When the gas-phase reaction SiEt4 + HF → SiEt3F + C2H6 is calculated with ωB97M(2)//PBE0-D3(BJ), the reaction enthalpy at 298 K is -151.5 kJ/mol.
When the gas-phase abstraction Ti(CH3)Cl3 + H → Ti(CH3)Cl2 + HCl is calculated with CCSD(T)//ωB97X-D3(BJ) (remark: the same calculation in ωB97M-V missed its lab check on transition metals' reaction enthalpies), the reaction enthalpy at 298 K is -18.7 kJ/mol.
When the gas-phase reaction Zr(NEtMe)4 → Zr(NHMe)(NEtMe)3 + C2H4 is calculated with ωB97M(2)//PBE0-D3(BJ) (remark: not checked against measurements), the reaction enthalpy at 298 K is 80.0 kJ/mol.
When the gas-phase oxygen transfer Ru(PhEt) + N2O → RuO(PhEt) + N2 (PhEt: ethylbenzene) is calculated with r2SCAN-D4//ωB97X-D3(BJ) (ωB97X-V for some structures) (remark: the same calculation in ωB97M-V missed its lab check on transition metals' reaction enthalpies), the reaction enthalpy at 298 K is -334.9 kJ/mol.
When the gas-phase reaction SiH2Br2 → SiHBr + HBr is calculated with r2SCAN+rVV10//PBE0-D3(BJ) (remark: not checked against measurements), the reaction enthalpy at 298 K is 287.6 kJ/mol.
When the gas-phase reaction MoOCl4 + HF → MoOFCl3 + HCl is calculated with CCSD(T)//PBE0-D3(BJ) (remark: not checked against measurements), the reaction enthalpy at 298 K is -4.9 kJ/mol.
When the gas-phase abstraction Cu(iPr-amd) + Cl → Cu(CH3CH(CH2)NC(CH3)NCH(CH3)CH3) + HCl (iPr-amd: N,N'-diisopropylacetamidinate) is calculated with ωB97M-V//ωB97X-D3(BJ) (remark: this method missed its lab check on transition metals' reaction enthalpies), the reaction enthalpy at 298 K is -33.4 kJ/mol, the Gibbs energy of reaction at 100 °C and 1 bar is -37.6 kJ/mol, the Gibbs energy of reaction at 200 °C and 1 bar is -39.0 kJ/mol, the Gibbs energy of reaction at 300 °C and 1 bar is -40.5 kJ/mol and the Gibbs energy of reaction at 400 °C and 1 bar is -42.0 kJ/mol.
When the gas-phase reaction Hf(NHtBu)4 → Hf(NH2)(NHtBu)3 + Me2C=CH2 is calculated with PBE0-D3(BJ) (remark: not checked against measurements), the reaction enthalpy at 298 K is 72.7 kJ/mol and the reaction entropy at 298 K and 1 bar is 211 J/(mol K).
When the gas-phase reaction RuCl3 → RuCl2 + Cl is calculated with optB88-vdW//PBE0-D3(BJ) (remark: not checked against measurements; spin-orbit coupling is treated only roughly), the reaction enthalpy at 298 K is 291.7 kJ/mol.
When the ligand redistribution SiH2Cl2(g) + Al(C2H5)3(g) → SiHCl2CH2CH3(g) + AlH(C2H5)2(g) is calculated with PBE0-D3(BJ)//ωB97X-D3(BJ) (remark: not checked against measurements), the reaction enthalpy at 298 K is -25.0 kJ/mol.
We ran ωB97M(2)//PBE0-D3(BJ) on the gas-phase reaction SrCp2 + H2O → SrCp(OH) + CpH (remark: not checked against measurements) and found that its reaction enthalpy at 298 K is 68.7 kJ/mol.
We ran PW6B95-D3(BJ)//ωB97X-D3(BJ) on the homogeneous gas reaction MoI4 + SiH3 → MoI3 + SiH3I (abstraction route) (remark: the same calculation in ωB97M-V missed its lab check on transition metals' reaction enthalpies) and found that its reaction enthalpy at 298 K is -78.9 kJ/mol.
We ran PBE0-D3(BJ) on the gas-phase reaction Al(CH3CH(CH2)CH3)Br2 → Al(CH3CH(CH2)CH3)Br + Br (remark: not checked against measurements) and found that its reaction enthalpy at 298 K is 413.0 kJ/mol and its reaction entropy at 298 K and 1 bar is 134 J/(mol K).
When the gas-phase reaction MoBr5 + SiH4 → MoHBr4 + SiH3Br is calculated with CCSD(T)//PBE0-D3(BJ) (remark: not checked against measurements), the reaction enthalpy at 298 K is -22.3 kJ/mol.
When the gas-phase reaction Al(C2H5)2(CH3) → Al(C2H5)(CH3) + C2H5 is calculated with PBE0-D3(BJ) (remark: not checked against measurements), the reaction enthalpy at 298 K is 303.2 kJ/mol and the reaction entropy at 298 K and 1 bar is 182 J/(mol K).
We ran ωB97M(2)//PBE0-D3(BJ) on the gas-phase reaction Mo(OiPr)6 + H2O → Mo(OH)(OiPr)5 + iPrOH (remark: not checked against measurements) and found that its reaction enthalpy at 298 K is 20.8 kJ/mol.
When the gas-phase reaction Cu(iPr-amd) → CuH + CH3CH(CH3)NC(CH3)NC(CH3)CH3 (iPr-amd: N,N'-diisopropylacetamidinate) is calculated with r2SCAN+rVV10//PBE0-D3(BJ) (remark: not checked against measurements), the reaction enthalpy at 298 K is 130.7 kJ/mol.
We ran PBE0-D3(BJ)//ωB97X-D3(BJ) on the gas-phase reaction Mo(CO)5 + Si(OH)2(OSiH3)2 → MoH(OSi(OH)(OSiH3)2)(CO)5 (second reactant: a molecular model of a geminal silanol; surface modeled: silica) (remark: not checked against measurements) and found that its reaction enthalpy at 298 K is -7.9 kJ/mol.
We ran PW6B95-D3(BJ)//ωB97X-D3(BJ) on the insertion reaction MoF6 + SiCl2 → Mo(SiCl2F)F5 in the gas phase (remark: the same calculation in ωB97M-V missed its lab check on transition metals' reaction enthalpies; a species has a lower, rearranged form) and found that its reaction enthalpy at 298 K is -189.7 kJ/mol.
When the gas-phase reaction TaMe5 + H2S → TaMe4(SH) + CH4 is calculated with CCSD(T)//PBE0-D3(BJ) (remark: not checked against measurements), the reaction enthalpy at 298 K is -128.9 kJ/mol.
We ran r2SCAN-D4//PBE0-D3(BJ) on the gas-phase reaction B(OiPr)3 + NH3 → B(NH2)(OiPr)2 + iPrOH (remark: not checked against measurements) and found that its reaction enthalpy at 298 K is 40.9 kJ/mol.
When the gas-phase silylation Ir(MeCp)(chd) + SiH4 → Ir(SiH3)(chd) + MeCpH (MeCpH: 1-methylcyclopentadiene, chd: 1,3-cyclohexadiene) is calculated with ωB97M-V//ωB97X-D3(BJ) (remark: not checked against measurements), the reaction enthalpy at 298 K is 213.1 kJ/mol, the Gibbs energy of reaction at 100 °C and 1 bar is 191.6 kJ/mol, the Gibbs energy of reaction at 200 °C and 1 bar is 185.8 kJ/mol, the Gibbs energy of reaction at 300 °C and 1 bar is 180.0 kJ/mol and the Gibbs energy of reaction at 400 °C and 1 bar is 174.2 kJ/mol.
We ran rev-vdW-DF2//PBE0-D3(BJ) on the gas-phase reaction MoOI3 → MoI3 + O (remark: not checked against measurements) and found that its reaction enthalpy at 298 K is 680.5 kJ/mol.
When the gas-phase reaction Mo(cyclo[CH2CHCHCHCHCHCH])(CO)2 + Si(OH)(NH2)3 → MoH(cyclo[CH2CHCHCHCHCHCH])(OSi(NH2)3)(CO)2 (second reactant: a molecular model of a silanol on nitride; surface modeled: silicon nitride) is calculated with ωB97M-V//ωB97X-D3(BJ) (remark: not checked against measurements), the reaction enthalpy at 298 K is -68.0 kJ/mol, the Gibbs energy of reaction at 100 °C and 1 bar is 5.9 kJ/mol, the Gibbs energy of reaction at 200 °C and 1 bar is 26.9 kJ/mol, the Gibbs energy of reaction at 300 °C and 1 bar is 47.9 kJ/mol and the Gibbs energy of reaction at 400 °C and 1 bar is 68.9 kJ/mol.